First-principles data

Crystal  Case  Method  Remark  Result
amorphous In-Ga-Zn oxide (In:Ga:Zn = 3:1:1)  In atom (bonded to 5 O; 3.70 Å from the defect) at interstitial H (charge -1; as H on metal; nearest metals Zn at 1.6 Å, In at 1.9 Å, In at 2.3 Å, Zn at 3.0 Å and Zn at 3.5 Å)  LAK on r2SCAN geometries  such values missed their lab check, which had only other elements; a learned potential made the glass; usually not the lowest form at this charge  indium-115 quadrupolar coupling C_Q 287 MHz
alpha-Al$_{2}$O$_{3}$  vacancy-carbon pair (VO–CAl), net spin moment: 0 μB for charge +1, 1 μB for charge 0, metastable defect configuration for charge 0  DD-r2SCAN  one charge is never the lowest (negative U); such values missed their lab check  energy released on relaxing charge state +1 from the equilibrium geometry of charge state 0 to its own 1.78 eV; Huang-Rhys parameter for charge state +1, from the relaxed geometry of charge state 0 21; effective phonon energy at charge +1, +1/0 configuration coordinate 79 meV; energy released on relaxing charge state 0 from the equilibrium geometry of charge state +1 to its own 1.69 eV; Huang-Rhys parameter for charge state 0, from the relaxed geometry of charge state +1 23; effective phonon energy at charge 0, +1/0 configuration coordinate 67 meV